Calculated properties

According to ωB97M-V/C-PCM//B3LYP-D4, Si–Br bond scission via acid hydrolysis with H3O⁺(aq) in the post-halogen-etch silicon model cluster Si(SiH3)3–Br (2 extra explicit H2O, [etchant] = 1 M, associative pathway) (remark: this method missed its lab check; in ωB97M-V/SMD it lies below a neighboring minimum, so is no barrier from that side; probably too high, as the hydronium must stay beside the bond) has a G_rel of the 1st TS (forming Si–O bond, 25 °C, zero at separated reactants) of 65.0 kJ/mol. According to r2SCAN-D4/SMD//B3LYP-D4, the wet-etch step in which H3PO4 and H3O⁺ in water jointly break the Si-N bond of the SiCN cluster model Si(CH3)2(NH2)-NHSiH3 (microsolvated by 3 additional H2O, c(preassociated etchant) = 1 mol/L, associative path) (remark: this method missed its lab check; the vibrations don't confirm a saddle) has a G_rel of the 1st TS (forming Si–O bond, 25 °C, zero at separated reactants) of -13.1 kJ/mol. At the ωB97M-V/C-PCM//B3LYP-D4 level, the aqueous cleavage of the Ge-Ge bond of Ge(OGeH3)2(GeH3)-GeH3 (a cluster model of germanium under its native oxide) by water (in neat water with 3 additional explicit waters, associative route) (remark: this method missed its lab check; in ωB97M-V/SMD it lies below a neighboring minimum, so is no barrier from that side) shows a G_rel of the 1st TS (Ge–O formation with 2-fold H transfer, 25 °C, separated reactants as reference) of 102.3 kJ/mol and a relative Gibbs energy of the third transition state (hydrogen transfer, 25 °C, separated reactants = 0) of 123.5 kJ/mol. At the ωB97M-V/C-PCM//B3LYP-D4 level, acid hydrolysis of the Si-C bond of SiF3-C2H5 by H3O⁺ in water (cluster model of an as-deposited or plasma-treated low-k film) (3 extra explicit H2O, [etchant] = 1 M, associative pathway) (remark: this method missed its lab check; in ωB97M-V/SMD it lies below a neighboring minimum, so is no barrier from that side; probably too high, as the hydronium must stay beside the bond) shows a G_rel of the 1st TS (forming Si–O bond, 25 °C, zero at separated reactants) of 81.8 kJ/mol. At the ωB97M-V/SMD//B3LYP-D4 level, Ge–Ge bond scission by HF2⁻ in water for the germanium model cluster GeH2(GeH3)–GeH3 (extra explicit H2O: 4, etchant: 1 mol/L, pathway: direct, no adduct) (remark: this method missed its lab check; no saddle was found, so a constrained structure stands in for it) shows a Gibbs free energy change from the isolated reactants to the first transition state, where the germanium–fluorine bond forms and the germanium–germanium bond breaks, at 25 °C of 143.0 kJ/mol. According to r2SCAN-D4/SMD//B3LYP-D4, Si-Br scission by HF2⁻ (aq., Si(SiH3)3-Br cluster for post-halogen-etch Si) (2 extra explicit H2O, [etchant] = 1 M, associative pathway) (remark: this method missed its lab check; no saddle was found, so a constrained structure stands in for it) has a G_rel of the 1st TS (forming Si–F bond, 25 °C, zero at separated reactants) of 29.5 kJ/mol and a ΔG‡(TS2) with respect to the separated reactants for Si–Br bond scission at 25 °C of -11.4 kJ/mol. At the PBE0-D3(BJ)/SMD//B3LYP-D4 level, Ge–H bond oxidation in Ge(GeH3)F2-H (germanium cluster model) by aqueous peracetic acid (PAA) (1 M etchant, +3 explicit H2O, multi-step oxidation) (remark: this method missed its lab check; in ωB97M-V/SMD it lies below a neighboring minimum, so is no barrier from that side) shows a Gibbs free energy difference ΔG at 25 °C of transition state 1 (Ge-O formation accompanied by H transfer) with respect to the sum of the isolated reactants of 33.0 kJ/mol. At the LC-ωPBE-D3(BJ)/SMD//B3LYP-D4 level, the oxidation by aqueous ClO⁻ of the Si-Si bond at a (100)-like Si(OH)F-Si edge site of the H-terminated Si10 cage model of silicon (1 M etchant, +3 explicit H2O, multi-step oxidation) (remark: this method missed its lab check; no saddle was found, so a constrained structure stands in for it) shows a G_rel of the 1st TS (forming Si–O bond, 25 °C, zero at separated reactants) of 31.2 kJ/mol. According to DLPNO-CCSD(T)/CBS//B3LYP-D4 plus ωB97M-V/SMD solvation, the aqueous cleavage of the Ga-N bond of [Ga(OH)3-NH2]⁻ (a cluster model of GaN in an alkali) by F⁻ (3 additional explicit waters, etchant concentration 1 mol/L, via initial coordination of the entering group to the metal) (remark: this method missed its lab check; continuum solvation is poor at so high a charge; includes the metal's uptake of water; the metal may hold too few waters) has a G_rel of the 1st TS (forming Ga–F bond, 25 °C, zero at separated reactants) of 65.3 kJ/mol. At the DLPNO-CCSD(T)/CBS//B3LYP-D4 plus ωB97M-V/SMD solvation level, the aqueous cleavage of the Si-O bond of Si(CH3)(OH)2-OH (a cluster model of a low-k organosilicate) by acid hydrolysis with H3O⁺ (3 further explicit waters, etchant at 1 mol/L, associative path) (remark: this method missed its lab check; in ωB97M-V/SMD it lies below a neighboring minimum, so is no barrier from that side; probably too high, as the hydronium must stay beside the bond) shows a Gibbs free energy difference ΔG at 25 °C of transition state 1 (Si-O formation accompanied by H transfer) with respect to the sum of the isolated reactants of 78.0 kJ/mol and a free energy of the second transition state (Si–O bond breaking and hydrogen transfer) with respect to the isolated reactants at 25 °C of 74.2 kJ/mol. According to PBE0-D3(BJ)/SMD//B3LYP-D4, the aqueous cleavage of the Si-H bond of Si(SiH3)3-H (a cluster model of silicon) by OH⁻ (no further explicit waters, etchant at 1 mol/L, associative path) (remark: this method missed its lab check; no saddle was found, so a constrained structure stands in for it; with so few waters the separated reactants lie too high, so the etchant seems too reactive) has a G_rel of the 1st TS (forming Si–O bond, 25 °C, zero at separated reactants) of 33.4 kJ/mol. According to ωB97M-V/SMD//B3LYP-D4, the silicon nitride wet-etch step in which aqueous HF with H3PO4 breaks the Si-N bond of the model cluster Si(OH)3-NHSi(OH)3 (microsolvated by 3 additional H2O, c(preassociated etchant) = 1 mol/L, associative path) (remark: this method missed its lab check; in ωB97M-V/SMD it lies below a neighboring minimum, so is no barrier from that side) has a G_rel of the 1st TS (Si–F formation with 2-fold H transfer, 25 °C, separated reactants as reference) of 27.5 kJ/mol. At the LC-ωPBE-D3(BJ)/SMD//B3LYP-D4 level, aqueous H2SO5 oxidation of Si(OH)F2-CH2SiH3 at its Si-C bond (cluster model of SiC or SiCO) (3 more explicit waters, c(etchant) = 1 mol/L, etchant preassembled, oxidation in multiple steps) (remark: this method missed its lab check; in ωB97M-V/SMD it lies below a neighboring minimum, so is no barrier from that side) shows a Gibbs free energy difference ΔG at 25 °C of transition state 1 (Si-O formation accompanied by H transfer) with respect to the sum of the isolated reactants of 63.7 kJ/mol. At the ωB97M-V/C-PCM//B3LYP-D4 level, the aqueous cleavage of the Si-C bond of SiF3-C≡CH (a cluster model of a low-k film, as made or after a plasma) by water (in neat water with 3 additional explicit waters, associative route) (remark: this method missed its lab check; no saddle was found, so a constrained structure stands in for it; in ωB97M-V/SMD it lies below a neighboring minimum, so is no barrier from that side) shows a G_rel of the 1st TS (forming Si–O bond, 25 °C, zero at separated reactants) of 24.6 kJ/mol. According to LC-ωPBE-D3(BJ)/SMD//B3LYP-D4, Si–N bond scission in SiF3-N(CH3)SiH3, a molecular model of SiCN, via acidic hydrolysis with H3O⁺ in water (3 extra explicit H2O, [etchant] = 1 M, associative pathway) (remark: this method missed its lab check; no saddle was found, so a constrained structure stands in for it) has a G_rel of the 1st TS (forming Si–O bond, 25 °C, zero at separated reactants) of 60.5 kJ/mol and a Gibbs free energy change at 25 °C on going from the separated reactants to transition state 4 (breaking of the Si-N bond) of 27.4 kJ/mol. According to PBE0-D3(BJ)/SMD//B3LYP-D4, the Si–H bond-breaking reaction of the model silicon cluster SiH(SiH3)(OH)-H with water in the aqueous phase (in neat water with 3 additional explicit waters, associative route) (remark: this method missed its lab check; in ωB97M-V/SMD it lies below a neighboring minimum, so is no barrier from that side) has a G_rel of the 1st TS (Si–O formation with 2-fold H transfer, 25 °C, separated reactants as reference) of 79.4 kJ/mol.